Computed values

Compound & Symmetry & Theory & Bulk modulus B [GPa] \\
\hline
Zn2Si2AsP3 & C2 & r2SCAN+rVV10 & 92 \\
Nb2Se9 & P-1 & r2SCAN+rVV10 & 21 \\
NiGeSb & Pbca & r2SCAN+rVV10 & 113 \\
HgAgF6 & P-1 & r²SCAN & 17 \\